Simulation summary

SrBaZr2O6 [P4/mmm], on the lattice of SrPbZr2O6; PBE0@PBE; calculated lowest direct bandgap: 6.140 eV
SnSi3 [P-4m2, #115]; LDA (remark: doubtful: the gap is so narrow that the bands may be crossed or inverted); calculated lowest direct bandgap: 0.407 eV